{"formula": "low-density amorphous InGaZnO4 (5.24 g/cm³)", "case": "O atom (neighbours Zn at 1.92 Å (which has 4 O), In at 2.07 Å (4 O), In at 2.12 Å (4 O); 1.87 Å from the defect) at an O vacancy (charge +2; the missing O was bonded to 1 In, 1 Ga and 1 Zn; nearest metals Zn at 1.8 Å, In at 2.3 Å, Ga at 2.5 Å, Ga at 3.5 Å and In at 4.0 Å)", "xc": "LAK with a full core hole on r²SCAN geometries", "remark": "such values missed their lab check; a learned potential made the glass; includes a lasting rearrangement of the glass", "O K-edge absorption onset shift relative to the same atom without the defect [eV]": 0.74, "change in oxygen K-edge X-ray absorption centroid energy from that of the same atom without the defect [eV]": -0.39}
{"formula": "amorphous In-Ga-Zn oxide (In:Ga:Zn = 10:1:1)", "case": "O atom (of a hydroxyl; neighbours In at 2.15 Å (which has 5 O), In at 2.16 Å (5 O), In at 2.33 Å (6 O); H at 0.968 Å; 0.97 Å from the defect) at interstitial H (charge +1; as a hydroxyl; nearest metals In at 2.7 Å, In at 2.7 Å, In at 2.9 Å, Zn at 3.1 Å and In at 3.1 Å)", "xc": "r²SCAN with half a core hole", "remark": "such values missed their lab check; a learned potential made the glass", "O K-edge absorption onset shift relative to the same atom without the defect [eV]": 2.69, "change in oxygen K-edge X-ray absorption centroid energy from that of the same atom without the defect [eV]": 1.48}
{"formula": "amorphous In-Ga-Zn-O (In:Ga:Zn = 2:1:3)", "case": "O atom (of those within 4 Å) whose 1s level changes most at an O vacancy (charge 0)", "xc": "r²SCAN with half a core hole", "remark": "such values missed their lab check; a learned potential made the glass; some sites may ionize in a larger cell; some sites include a lasting rearrangement of the glass", "site-averaged O K-edge onset shift ΔE_onset for O bonded to 2 In and 1 Ga (3 sites, relative to the same atom in the defect-free cell) [eV]": -0.26, "site-averaged O K-edge onset shift ΔE_onset for O bonded to 2 In and 2 Zn (4 sites, relative to the same atom in the defect-free cell) [eV]": -0.66, "ΔE_onset(O K-edge), defect minus pristine at the same atom, mean of 5 sites bonded to 1 In, 1 Ga and 2 Zn [eV]": -0.33, "first-moment (centroid) shift ΔE of the O K-edge absorption versus the same atom in the defect-free host, mean for 27 sites [eV]": -0.19, "change in centroid energy of an atom's O K-edge absorption on introducing the defect, lowest of 27 sites [eV]": -0.55, "O K-edge XANES centroid shift vs. the same atom without the defect (max of 27 sites) [eV]": 0.07}
{"formula": "amorphous In-Ga-Zn-O (In:Ga:Zn = 1:3:6)", "case": "O atom (neighbours Zn at 2.04 Å (which has 5 O), Zn at 2.07 Å (4 O), In at 2.08 Å (5 O), Zn at 2.15 Å (4 O); 2.41 Å from the defect) at an O vacancy (charge +2; the missing O was bonded to 1 In and 3 Zn; nearest metals Zn at 2.2 Å, Zn at 2.2 Å, Zn at 2.3 Å, In at 2.4 Å and Zn at 3.0 Å)", "xc": "LAK with a full core hole on r²SCAN geometries", "remark": "such values missed their lab check; a learned potential made the glass; includes a lasting rearrangement of the glass", "O K-edge absorption onset shift relative to the same atom without the defect [eV]": -0.11, "change in oxygen K-edge X-ray absorption centroid energy from that of the same atom without the defect [eV]": 0.24}
{"formula": "amorphous In-Ga-Zn-O (In:Ga:Zn = 4:2:3)", "case": "hydroxyl's O at interstitial H (charge +1)", "xc": "r²SCAN with a full core hole", "remark": "such values missed their lab check; a learned potential made the glass; some sites aren't minima in HSE06; some sites include a lasting rearrangement of the glass", "site-averaged O K-edge onset shift ΔE_onset for O bonded to 2 In and 1 Zn (6 sites, relative to the same atom in the defect-free cell) [eV]": 1.81, "per-atom defect-induced shift of the O K-edge onset, averaged over the 4 O sites coordinated by 3 In [eV]": 2.09, "first-moment (centroid) shift ΔE of the O K-edge absorption versus the same atom in the defect-free host, mean for 24 sites [eV]": 0.93, "change in centroid energy of an atom's O K-edge absorption on introducing the defect, lowest of 24 sites [eV]": 0.45, "O K-edge XANES centroid shift vs. the same atom without the defect (max of 24 sites) [eV]": 1.41}
{"formula": "amorphous In-Ga-Zn-O (In:Ga:Zn = 1:2:1)", "case": "O atom (of a hydroxyl; neighbours Ga at 1.93 Å (which has 5 O), Ga at 1.93 Å (4 O); H at 0.970 Å; 0.97 Å from the defect) at interstitial H (charge +1; as a hydroxyl; nearest metals Ga at 2.5 Å, Ga at 2.5 Å, Zn at 2.9 Å, In at 3.0 Å and In at 4.0 Å)", "xc": "r²SCAN with half a core hole", "remark": "such values missed their lab check; a learned potential made the glass; includes a lasting rearrangement of the glass", "O K-edge absorption onset shift relative to the same atom without the defect [eV]": 2.38, "change in oxygen K-edge X-ray absorption centroid energy from that of the same atom without the defect [eV]": 1.35}
{"formula": "amorphous InZnO_x (In/Zn = 5/1)", "case": "O atom (of a hydroxyl; neighbours In at 2.15 Å (which has 5 O), In at 2.23 Å (5 O), In at 2.44 Å (6 O); H at 0.983 Å; 0.98 Å from the defect) at interstitial H (charge +1; as a hydroxyl; nearest metals In at 2.6 Å, In at 2.8 Å, In at 2.9 Å, In at 2.9 Å and In at 3.1 Å)", "xc": "r²SCAN with a full core hole", "remark": "such values missed their lab check; a learned potential made the glass", "O K-edge absorption onset shift relative to the same atom without the defect [eV]": 2.23, "change in oxygen K-edge X-ray absorption centroid energy from that of the same atom without the defect [eV]": 0.90}
{"formula": "amorphous InZnO_x (In/Zn = 1/2)", "case": "O atom (neighbours Zn at 1.92 Å (which has 4 O), Zn at 1.95 Å (4 O), In at 2.09 Å (6 O); 3.96 Å from the defect) at an O vacancy (charge 0; the missing O was bonded to 2 In and 2 Zn; nearest metals In at 1.5 Å, Zn at 1.9 Å, In at 2.6 Å, Zn at 3.0 Å and Zn at 3.0 Å)", "xc": "LAK with a full core hole on r²SCAN geometries", "remark": "such values missed their lab check; a learned potential made the glass", "O K-edge absorption onset shift relative to the same atom without the defect [eV]": -0.08, "change in oxygen K-edge X-ray absorption centroid energy from that of the same atom without the defect [eV]": 0.10}
{"formula": "amorphous In-Ga-Zn oxide (In:Ga:Zn = 2:1:1)", "case": "O atom (of a hydroxyl; neighbours Ga at 1.89 Å (which has 4 O), Zn at 2.17 Å (5 O), In at 2.19 Å (5 O); H at 1.012 Å; 1.01 Å from the defect) at interstitial H (charge +1; as a hydroxyl; nearest metals Ga at 2.5 Å, In at 2.6 Å, In at 2.6 Å, Zn at 2.8 Å and In at 2.9 Å)", "xc": "r²SCAN with half a core hole", "remark": "such values missed their lab check; a learned potential made the glass", "O K-edge absorption onset shift relative to the same atom without the defect [eV]": 2.48, "change in oxygen K-edge X-ray absorption centroid energy from that of the same atom without the defect [eV]": 1.77}
{"formula": "amorphous InGaO_x (In/Ga = 3/1)", "case": "O atom (neighbours Ga at 1.98 Å (which has 4 O), Ga at 2.08 Å (5 O), In at 2.24 Å (5 O), In at 2.29 Å (5 O); 2.19 Å from the defect) at an O vacancy (charge +2; the missing O was bonded to 2 In and 1 Ga; nearest metals In at 2.3 Å, Ga at 2.3 Å, In at 2.4 Å, Ga at 3.2 Å and In at 3.4 Å)", "xc": "r²SCAN with half a core hole", "remark": "such values missed their lab check; a learned potential made the glass; includes a lasting rearrangement of the glass", "O K-edge absorption onset shift relative to the same atom without the defect [eV]": -0.28, "change in oxygen K-edge X-ray absorption centroid energy from that of the same atom without the defect [eV]": -0.48}
{"formula": "amorphous InZnO_x (In/Zn = 1/1)", "case": "O atom (of a hydroxyl; neighbours In at 2.08 Å (which has 5 O), In at 2.32 Å (6 O), In at 2.39 Å (6 O); H at 1.013 Å; 1.01 Å from the defect) at interstitial H (charge +1; as a hydroxyl; nearest metals Zn at 2.5 Å, In at 2.6 Å, In at 2.6 Å, In at 2.7 Å and In at 3.1 Å)", "xc": "r²SCAN with half a core hole", "remark": "such values missed their lab check; a learned potential made the glass; includes a lasting rearrangement of the glass", "O K-edge absorption onset shift relative to the same atom without the defect [eV]": 1.84, "change in oxygen K-edge X-ray absorption centroid energy from that of the same atom without the defect [eV]": 1.77}
{"formula": "amorphous GaZnO_x (Ga/Zn = 1/5)", "case": "O atom (neighbours Ga at 1.91 Å (which has 3 O), Zn at 2.00 Å (4 O), Zn at 2.00 Å (4 O), Zn at 2.17 Å (4 O); 2.48 Å from the defect) at an O vacancy (charge 0; the missing O was bonded to 1 Ga and 3 Zn; nearest metals Ga at 1.4 Å, Zn at 1.7 Å, Zn at 2.0 Å, Zn at 2.3 Å and Zn at 3.4 Å)", "xc": "r²SCAN with a full core hole", "remark": "such values missed their lab check; a learned potential made the glass", "O K-edge absorption onset shift relative to the same atom without the defect [eV]": -0.29, "change in oxygen K-edge X-ray absorption centroid energy from that of the same atom without the defect [eV]": -0.27}
{"formula": "amorphous In-Ga-Zn-O (In:Ga:Zn = 5:1:3)", "case": "O atom (neighbours Zn at 1.93 Å (which has 4 O), Zn at 1.97 Å (4 O), Zn at 1.98 Å (4 O), In at 2.40 Å (5 O); 3.06 Å from the defect) at an O vacancy (charge 0; the missing O was bonded to 3 In and 1 Zn; nearest metals Zn at 1.7 Å, In at 2.0 Å, In at 2.2 Å, In at 2.8 Å and Zn at 3.0 Å)", "xc": "LAK with a full core hole on r²SCAN geometries", "remark": "such values missed their lab check; a learned potential made the glass; it may ionize in a larger cell", "O K-edge absorption onset shift relative to the same atom without the defect [eV]": -0.27, "change in oxygen K-edge X-ray absorption centroid energy from that of the same atom without the defect [eV]": -0.01}
{"formula": "amorphous In-Ga-Zn oxide (In:Ga:Zn = 3:1:2)", "case": "O atom (of a hydroxyl; neighbours Zn at 1.88 Å (which has 4 O), Zn at 1.97 Å (5 O); H at 0.972 Å; 0.97 Å from the defect) at interstitial H (charge +1; as a hydroxyl; nearest metals Zn at 2.3 Å, Zn at 2.5 Å, Zn at 2.8 Å, Ga at 3.1 Å and Zn at 3.1 Å)", "xc": "LAK with a full core hole on r²SCAN geometries", "remark": "such values missed their lab check; a learned potential made the glass", "O K-edge absorption onset shift relative to the same atom without the defect [eV]": 2.51, "change in oxygen K-edge X-ray absorption centroid energy from that of the same atom without the defect [eV]": 1.09}
{"formula": "amorphous In-Ga-Zn-O (In:Ga:Zn = 4:1:1)", "case": "O atom (neighbours In at 2.09 Å (which has 4 O), In at 2.14 Å (5 O), In at 2.19 Å (5 O), In at 2.29 Å (6 O); 2.28 Å from the defect) at an O vacancy (charge +2; the missing O was bonded to 4 In; nearest metals In at 2.2 Å, In at 2.4 Å, In at 2.5 Å, In at 2.7 Å and In at 3.6 Å)", "xc": "r²SCAN with half a core hole", "remark": "such values missed their lab check; a learned potential made the glass", "O K-edge absorption onset shift relative to the same atom without the defect [eV]": -0.15, "change in oxygen K-edge X-ray absorption centroid energy from that of the same atom without the defect [eV]": -0.14}
{"formula": "amorphous Ga-Zn oxide (Ga:Zn = 1:1)", "case": "O atom (of a hydroxyl; neighbours Zn at 2.05 Å (which has 4 O), Ga at 2.08 Å (5 O), Zn at 2.15 Å (4 O); H at 0.978 Å; 0.98 Å from the defect) at interstitial H (charge +1; as a hydroxyl; nearest metals Zn at 2.4 Å, Ga at 2.4 Å, Zn at 2.4 Å, Ga at 2.6 Å and Zn at 3.0 Å)", "xc": "LAK with a full core hole on r²SCAN geometries", "remark": "such values missed their lab check; a learned potential made the glass", "O K-edge absorption onset shift relative to the same atom without the defect [eV]": 1.74, "change in oxygen K-edge X-ray absorption centroid energy from that of the same atom without the defect [eV]": 0.52}